DFT results

Crystal & Space group & System & Theory & Result \\
\hline
Cs2AuH5 & I4mm & (100) surface, 9.3 Å film & WC & ionization potential 3.10 eV \\
Ti4Fe2As3 & - & film with its surfaces parallel to the (010) planes, thickness ≈ 11 Å, indexed as {10-10} in the underlying hexagonal cell, Hf substituted for the outermost Ti & PBEsol & density of states within about 0.2 eV of the Fermi level 0.862 states/eV per atom; spin polarisation near the Fermi level -23.37 %; largest spin moment on one atom 2.110 μB \\
Rh7Ni & Fm-3m & - & OFR2 & density of states within about 0.4 eV of the Fermi level 1.367 states/eV per atom; spin polarisation near the Fermi level -3.41 %; largest spin moment on one atom 0.932 μB \\
Ti4AuSbN2 & P-6m2 & Sn_Sb, 1 out of 4 & HSE06 & substitution energy -0.20 eV \\